First-principles data

HSE06 on r2SCAN geometries run on amorphous multicomponent oxide with In, Ga and Zn cations in a mole ratio of 5:1:6, Zn atom (bonded to 4 O; 2.40 Å from the defect) at interstitial H (charge -1; as a hydroxyl; nearest metals Zn at 2.2 Å, Zn at 2.4 Å, In at 2.5 Å, Zn at 2.7 Å and In at 2.7 Å) (remark: such values missed their lab check; a learned potential made the glass; it may ionize in a larger cell; metals trap two of the electrons, and in HSE06 such forms are almost never as stable as charge +1) finished: quadrupole coupling C_Q of ⁶⁷Zn = -9.5 MHz
HSE06 on r2SCAN geometries run on amorphous multicomponent oxide with In, Ga and Zn cations in a mole ratio of 1:1:2, Zn atom (bonded to 4 O; 2.35 Å from the defect) at an O vacancy with one H 3.1 Å away (charge -1; as H on metal; the missing O was bonded to 1 In, 1 Ga and 2 Zn; the metals nearest to the vacant site are In at 1.7 Å, In at 2.1 Å, Zn at 2.2 Å, Ga at 2.7 Å and Zn at 3.2 Å) (remark: such values missed their lab check; a learned potential made the glass; metals trap two of the electrons, and in HSE06 such forms are almost never as stable as charge +1; includes a lasting rearrangement of the glass) finished: quadrupole coupling C_Q of ⁶⁷Zn = 30.2 MHz
LAK on r2SCAN geometries run on a-InZnO (In:Zn = 1:3), Zn atom (bonded to 4 O at 1.93 to 2.03 Å), defect-free, quenched sample 6 (remark: such values missed their lab check; a learned potential made the glass) finished: quadrupole coupling C_Q of ⁶⁷Zn = 25.5 MHz
DFT (r2SCAN) run on a-GaZnO (Ga:Zn = 1:1), Zn atom (neighbours O at 1.96, 2.04 and 2.35 Å; H at 1.60 Å; nearest metal Ga at 2.64 Å; 1.6 Å from the defect) at an O vacancy with one H 2.2 Å away (charge -1; as H on metal; the missing O was bonded to 1 Ga and 3 Zn; the metals nearest to the vacant site are Ga at 1.5 Å, Zn at 1.7 Å, Zn at 1.8 Å, Zn at 2.0 Å and Ga at 3.3 Å) (remark: such values missed their lab check; a learned potential made the glass; metals trap two of the electrons) finished: quadrupole coupling C_Q of ⁶⁷Zn = -27.3 MHz, field-gradient asymmetry η = 0.71
HSE06 on r2SCAN geometries run on a-GaZnO (Ga:Zn = 1:5), Zn atom (bonded to 5 O; 2.60 Å from the defect) at interstitial H (charge +1; as a hydroxyl; nearest metals Zn at 2.4 Å, Zn at 2.5 Å, Zn at 2.6 Å, Zn at 2.8 Å and Zn at 2.8 Å) (remark: such values missed their lab check; a learned potential made the glass) finished: quadrupole coupling C_Q of ⁶⁷Zn = 15.8 MHz
LAK on r2SCAN geometries run on a-InZnO (In:Zn = 2:1), Zn atom (bonded to 5 O at 2.03 to 2.25 Å) (the higher in coupling of 2 such), defect-free, quenched sample 5 (remark: such values missed their lab check; a learned potential made the glass) finished: quadrupole coupling C_Q of ⁶⁷Zn = 20.7 MHz
r2SCAN with semicore states run on a-GaZnO (Ga:Zn = 2:1), Zn atom (bonded to 4 O at 1.90 to 2.12 Å), defect-free, quenched sample 3 (remark: such values missed their lab check; a learned potential made the glass) finished: quadrupole coupling C_Q of ⁶⁷Zn = 30.3 MHz
DFT (r2SCAN) run on amorphous multicomponent oxide with In, Ga and Zn cations in a mole ratio of 1:2:1, Zn atom (bonded to 4 O; 2.58 Å from the defect) at an O vacancy with two H 2.2 and 4.7 Å away (charge +2; as one H on metal and a hydroxyl; the missing O was bonded to 2 In, 1 Ga and 1 Zn; the metals nearest to the vacant site are Zn at 2.0 Å, Ga at 2.1 Å, In at 2.5 Å, In at 2.9 Å and Ga at 3.2 Å) (remark: such values missed their lab check; a learned potential made the glass) finished: quadrupole coupling C_Q of ⁶⁷Zn = -22.0 MHz, field-gradient asymmetry η = 0.53
DFT (r2SCAN) run on a-InZnO (In:Zn = 1:5), Zn atom (bonded to 4 O; 2.18 Å from the defect) at an O vacancy (charge 0; the missing O was bonded to 4 Zn; nearest metals Zn at 1.6 Å, Zn at 1.8 Å, Zn at 1.8 Å, Zn at 2.2 Å and Zn at 2.7 Å) (remark: such values missed their lab check; a learned potential made the glass; it may ionize in a larger cell) finished: quadrupole coupling C_Q of ⁶⁷Zn = 18.2 MHz, field-gradient asymmetry η = 0.47
LAK on r2SCAN geometries run on amorphous multicomponent oxide with In, Ga and Zn cations in a mole ratio of 3:2:1, Zn atom (bonded to 4 O at 1.89 to 2.14 Å), defect-free, quenched sample 3 (remark: such values missed their lab check; a learned potential made the glass) finished: quadrupole coupling C_Q of ⁶⁷Zn = 27.6 MHz
HSE06 on r2SCAN geometries run on a-GaZnO (Ga:Zn = 1:2), Zn atom (bonded to 4 O; 2.52 Å from the defect) at an O vacancy holding two H (charge +2; as one H on metal and a hydroxyl; the missing O was bonded to 1 Ga and 3 Zn; nearest metals Ga at 1.7 Å, Zn at 2.3 Å, Zn at 2.8 Å, Zn at 3.0 Å and Zn at 3.4 Å) (remark: such values missed their lab check; a learned potential made the glass) finished: quadrupole coupling C_Q of ⁶⁷Zn = -19.8 MHz
LAK on r2SCAN geometries run on amorphous multicomponent oxide with In, Ga and Zn cations in a mole ratio of 1:4:1, Zn atom (bonded to 4 O; to 5 O without the defect; 2.50 Å from the defect) at an O vacancy (charge 0; the missing O was bonded to 1 In, 1 Ga and 1 Zn; nearest metals Ga at 1.5 Å, In at 1.8 Å, Zn at 2.5 Å, Ga at 3.3 Å and Ga at 3.5 Å) (remark: such values missed their lab check; a learned potential made the glass; the sign means little, as η is near 1) finished: quadrupole coupling C_Q of ⁶⁷Zn = 28.1 MHz
HSE06 on r2SCAN geometries run on amorphous multicomponent oxide with In, Ga and Zn cations in a mole ratio of 1:1:4, Zn atom (bonded to 4 O; 3.35 Å from the defect) at an O vacancy with one H 2.1 Å away (charge -1; as H on metal; the missing O was bonded to 1 Ga and 2 Zn; the metals nearest to the vacant site are Ga at 1.5 Å, Zn at 1.6 Å, Zn at 1.9 Å, Ga at 3.3 Å and Zn at 3.4 Å) (remark: such values missed their lab check; a learned potential made the glass; it may ionize in a larger cell; metals trap two of the electrons, and in HSE06 such forms are almost never as stable as charge +1) finished: quadrupole coupling C_Q of ⁶⁷Zn = -16.5 MHz
LAK on r2SCAN geometries run on amorphous multicomponent oxide with In, Ga and Zn cations in a mole ratio of 1:3:6, Zn atom (bonded to 4 O; 3.78 Å from the defect) at an O vacancy holding one H (charge -1; as H on metal; the missing O was bonded to 1 In, 1 Ga and 2 Zn; nearest metals Zn at 1.9 Å, Zn at 2.0 Å, Ga at 2.0 Å, In at 2.2 Å and Zn at 2.8 Å) (remark: such values missed their lab check; a learned potential made the glass; it may ionize in a larger cell; metals trap two of the electrons, and in HSE06 such forms are almost never as stable as charge +1) finished: quadrupole coupling C_Q of ⁶⁷Zn = 22.5 MHz
DFT (r2SCAN) run on a-InZnO (In:Zn = 1:2), Zn atom (neighbours O at 1.92, 1.92 and 1.94 Å; nearest metal Zn at 2.86 Å; 2.52 Å from the defect) at an O vacancy (charge +2; the missing O was bonded to 1 In and 3 Zn; nearest metals Zn at 2.0 Å, Zn at 2.1 Å, Zn at 2.5 Å, In at 2.8 Å and In at 2.9 Å) (remark: such values missed their lab check; a learned potential made the glass; includes a lasting rearrangement of the glass) finished: quadrupole coupling C_Q of ⁶⁷Zn = 46.7 MHz, field-gradient asymmetry η = 0.35
HSE06 on r2SCAN geometries run on amorphous In-Ga-Zn oxide (In:Ga:Zn = 2:1:1), Zn atom (bonded to 4 O; to 5 O without the defect; 2.19 Å from the defect) at an O vacancy holding one H (charge -1; as H on metal; the missing O was bonded to 3 In and 1 Zn; nearest metals In at 1.8 Å, In at 2.1 Å, Zn at 2.2 Å, In at 2.3 Å and Ga at 3.2 Å) (remark: such values missed their lab check; a learned potential made the glass; it may ionize in a larger cell; metals trap two of the electrons, and in HSE06 such forms are almost never as stable as charge +1) finished: quadrupole coupling C_Q of ⁶⁷Zn = 43.7 MHz